Computed values

* Li2MgPb (0001) surface (P6_3/mmc), 4.3 Å slab: r2SCAN+D3(BJ) electron affinity 2.2 eV
* Sb4SSeTe4 (Cm), sheet, 2 layers: LDA (remark: doubtful) ionization energy 5.6 eV
* vanadium(IV) sulfide (R-3m): LDA volume 16 Å³/atom
* ordered Sn0.2Ge0.8 (100) surface (C2/m), d_slab = 12.1 Å, hydrogen termination: r2SCAN (remark: doubtful: it includes the strain energy of another functional's geometry) surface energy relative to the bulk and H2 molecules 0.373 J/m²
* bcc elemental iron (001) surface, 9.9 Å slab: PBE mean distance to the nearest neighbour 2.453 Å, distance between the film's outermost nuclei 8.575 Å, shortest distance between two atoms 2.445 Å
* ordered GaP0.5As0.5 (P3m1): PET-MAD-S 1.6 (machine-learned potential) formation energy -0.5 eV/atom
* HfZrCSe (R3m), P substituting for Se, under -2.4% of biaxial strain in the (0001) plane, 25% P: PBEsol density of states within about 0.4 eV of the Fermi level 0.272 states/eV per atom
* AgPd2Sn2 (11-20) surface (P3m1), 8.9 Å slab: r2SCAN (remark: doubtful: it includes the strain energy of another functional's geometry) surface energy 0.9 J/m2
* rock-salt zirconium(III) nitride (Fm-3m), neutral vacant N site (Va_N), 32 atoms per supercell: PBE density of states within about 0.4 eV of the Fermi level 0.363 states/eV per atom
* Cd2SSe2Zn (I-4m2), neutral S self-interstitial (S_i), 30 atoms per supercell: r2SCAN largest shift of a host atom 1.183 Å
* zinc monoxide (F-43m): PBE bulk modulus 129 GPa; vs observed: ZnO (hexagonal, P63mc): bulk modulus 143 GPa (polycrystal, 293 K)
* ordered Hg0.5Mg0.5S (P4/mmm): PBE density of states within about 0.2 eV of the Fermi level 0.215 states/eV per atom, mean Fermi velocity 5.548 10⁵ m/s